Computed values

With PBEsol on HSE06 geometries, we obtain for substitutional Au on the Al site in wurtzite AlN (space group No. 186) (charge 0, spin 1, about C1 symmetry, nucleus: N with 3 Al at 1.83 to 1.88 Å and 1 Au at 2.12 Å, 2.12 Å from the atom with the most spin) a ¹⁴N isotropic hyperfine coupling constant of 2.89 MHz, a ¹⁴N anisotropic hyperfine constant b (A∥ = a + 2b) of 4.03 MHz, a ¹⁴N nuclear quadrupole coupling constant of 2.54 MHz and a N↑ − N↓ in the atom's Voronoi cell of 0.206 electrons.